{"compound": "α-quartz GeO2", "space_group": "P3121", "system": "Y on Ge's site next to Y on Ge's site, charge -1, spin 1/2, about C1 symmetry, nucleus: O with 1 Ge at 1.81 Å, with the most spin", "method": "hybrid DFT (HSE06)", "remark": "this charge is never the stable one", "p-orbital spin population in the atom's PAW sphere [electrons]": 0.719}
{"compound": "HfZrO4", "space_group": "Pc, No. 7", "system": "W_Hf-H_i complex, polar orthorhombic phase, Hf and Zr in alternate (001) planes, charge -1, spin 1, about C1 symmetry, nucleus: O with 1 W at 2.14 Å, 2 Zr at 2.14 to 2.23 Å and 1 Hf at 2.28 Å, 2.14 Å from the atom with the most spin", "method": "hybrid DFT (HSE06)", "p-orbital spin population in the atom's PAW sphere [electrons]": 0.032}
{"compound": "hexagonal GaN", "system": "Fe_Ga-Be_i complex, charge +2, spin 5/2, about Cs symmetry, nucleus: N with 3 Ga at 1.94 to 1.96 Å and 1 Fe at 1.96 Å, 1.96 Å from the atom with the most spin", "method": "hybrid DFT (HSE06)", "p-orbital spin population in the atom's PAW sphere [electrons]": 0.111}
{"compound": "α-quartz SiO2", "space_group": "P3_221, No. 154", "system": "point defect Re_Si, charge +1, spin 1, about C2 symmetry, nucleus: O with 1 Si at 1.66 Å and 1 Re at 1.83 Å, 1.83 Å from the atom with the most spin, mean of 2 alike", "method": "hybrid DFT (HSE06)", "p-orbital spin population in the atom's PAW sphere [electrons]": 0.107}
{"compound": "α-Al2O3", "system": "Hf_Al-La_Al complex, charge +2, spin 1/2, about C1 symmetry, nucleus: O with 4 Al at 1.88 to 2.23 Å and 1 O at 2.08 Å, with the most spin", "method": "hybrid DFT (HSE06)", "p-orbital spin population in the atom's PAW sphere [electrons]": 0.448}
{"compound": "monoclinic ZrO2", "space_group": "P2_1/c, No. 14", "system": "Si_Zr-Ti_Zr complex, charge +1, spin 1/2, about C1 symmetry, nucleus: O with 3 Zr at 2.03 to 2.21 Å, 2.79 Å from the atom with the most spin", "method": "hybrid DFT (HSE06)", "remark": "a lower, rearranged state exists", "p-orbital spin population in the atom's PAW sphere [electrons]": 0.020}
{"compound": "wurtzite AlN", "space_group": "P63mc", "system": "B on Al's site next to interstitial N, charge +2, spin 1/2, about Cs symmetry, nucleus: N with 1 N at 1.40 Å and 3 Al at 1.90 to 2.09 Å, 1.4 Å from the atom with the most spin", "method": "hybrid DFT (HSE06)", "p-orbital spin population in the atom's PAW sphere [electrons]": 0.081}
{"compound": "β-Ga2O3", "system": "Fe_Ga-S_O complex, charge +2, spin 5/2, on the O site with 3 Ga at a mean 1.91 Å and the Ga site with 6 O at a mean 2.00 Å, about C1 symmetry, nucleus: O with 3 Ga at 1.88 to 2.11 Å and 1 Fe at 1.95 Å, 1.95 Å from the atom with the most spin", "method": "hybrid DFT (HSE06)", "p-orbital spin population in the atom's PAW sphere [electrons]": 0.113}
{"compound": "Si2N2O", "space_group": "Cmc21", "system": "Al on Si's site next to O on N's site, charge -1, spin 1/2, about C1 symmetry, nucleus: N with 3 Si at 1.72 to 1.74 Å, 1.74 Å from the atom with the most spin", "method": "hybrid DFT (HSE06)", "remark": "this charge is never the stable one", "p-orbital spin population in the atom's PAW sphere [electrons]": 0.038}
{"compound": "ZrSiO4", "space_group": "I4_1/amd, No. 141", "system": "point defect Y_Zr, charge +1, spin 1, about C1 symmetry, nucleus: O with 1 Si at 1.60 Å, 1 Zr at 2.17 Å and 1 Y at 2.34 Å, 3.15 Å from the atom with the most spin", "method": "hybrid DFT (HSE06)", "p-orbital spin population in the atom's PAW sphere [electrons]": 0.060}
{"compound": "bixbyite In2O3", "system": "N_O-V_In complex, charge 0, spin 1, on the In site with 6 O at a mean 2.19 Å, about C1 symmetry, nucleus: O with 1 N at 1.24 Å, 1.24 Å from the atom with the most spin", "method": "hybrid DFT (HSE06)", "p-orbital spin population in the atom's PAW sphere [electrons]": 0.460}
{"compound": "zincite (ZnO)", "system": "Tc-for-Zn substitution, charge +3, spin 1, about C3v symmetry, nucleus: O with 3 Zn at 1.97 Å and 1 Tc at 2.11 Å, 2.11 Å from the atom with the most spin", "method": "hybrid DFT (HSE06)", "p-orbital spin population in the atom's PAW sphere [electrons]": -0.004}
{"compound": "baddeleyite-type HfO2", "system": "Mg_Hf-W_Hf complex, charge +1, spin 1/2, about C1 symmetry, nucleus: O with 1 Mg at 2.01 Å and 2 Hf at 2.01 to 2.05 Å, 2.75 Å from the atom with the most spin", "method": "hybrid DFT (HSE06)", "remark": "this charge is never the stable one", "p-orbital spin population in the atom's PAW sphere [electrons]": 0.023}
{"compound": "zircon-type HfSiO4", "system": "Si_Hf-H_i complex, charge 0, spin 1/2, about C1 symmetry, nucleus: O with 1 Si at 1.61 Å and 1 Hf at 2.05 Å, 2.47 Å from the atom with the most spin", "method": "hybrid DFT (HSE06)", "remark": "this charge is never the stable one", "p-orbital spin population in the atom's PAW sphere [electrons]": 0.028}
{"compound": "C", "space_group": "Fd-3m", "system": "Be on C's site, charge 0, spin 1, about Cs symmetry, nucleus: Be with 4 C at 1.61 to 1.74 Å, part of the defect, 1.74 Å from the atom with the most spin", "method": "hybrid DFT (HSE06)", "p-orbital spin population in the atom's PAW sphere [electrons]": 0.197}